Simulation summary

Compound & Symmetry & Method & Result \\
\hline
hexagonal HfCoC & No. 189 & r2SCAN meta-GGA & quadrupole coupling size (Co) 5.68 MHz; highest NQR line (Co) 1.22 MHz \\
tetragonal TiPd$_4$Zn$_2$Ga & No. 123 & r2SCAN meta-GGA & quadrupole coupling size (Pd) 85.7 MHz; highest NQR line (Pd) 25.6 MHz; field gradient Vzz (Ga) 1.59 ×10²¹ V/m²; field gradient's asymmetry (Ga) 0.00; quadrupole coupling size (Ga) 6.57 MHz; highest NQR line (Ga) 3.28 MHz \\
triclinic C$_{15}$H$_{22}$AlNO & No. 2 & r²SCAN+rVV10 & quadrupole coupling size (Al) 22.1 MHz; highest NQR line (Al) 6.32 MHz; field gradient Vzz (O) -19.4 ×10²¹ V/m²; field gradient's asymmetry (O) 0.66; quadrupole coupling size (O) 12.0 MHz; highest NQR line (O) 3.35 MHz \\
CsPtIO6 & P312 & r2SCAN meta-GGA & quadrupole coupling size (I) 136 MHz; highest NQR line (I) 40.7 MHz; field gradient Vzz (O) -15.0 ×10²¹ V/m²; field gradient's asymmetry (O) 0.73; quadrupole coupling size (O) 9.28 MHz; highest NQR line (O) 2.57 MHz \\
monoclinic AlSBr & No. 12 & r²SCAN+rVV10 & quadrupole coupling size (S) 6.39 MHz; highest NQR line (S) 3.62 MHz; field gradient Vzz (Br) 31.6 ×10²¹ V/m²; field gradient's asymmetry (Br) 0.20; quadrupole coupling size (Br) 236 MHz; highest NQR line (Br) 119 MHz \\
BaCu2GeS4 & I222 & r2SCAN meta-GGA & quadrupole coupling size (Cu) 52.1 MHz; highest NQR line (Cu) 26.1 MHz; field gradient Vzz (Ge) 0.46 ×10²¹ V/m²; field gradient's asymmetry (Ge) 0.27; quadrupole coupling size (Ge) 2.18 MHz; highest NQR line (Ge) 0.360 MHz \\
monoclinic Tl$_4$SClF & No. 11 & r²SCAN+rVV10 & quadrupole coupling size (Cl) 3.96 MHz; highest NQR line (Cl) 1.99 MHz; field gradient Vzz (F) -1.43 ×10²¹ V/m²; field gradient's asymmetry (F) 0.53 \\
trigonal Cu$_3$AmS$_3$ & No. 162 & r2SCAN meta-GGA & quadrupole coupling size (S) 1.94 MHz; highest NQR line (S) 0.974 MHz \\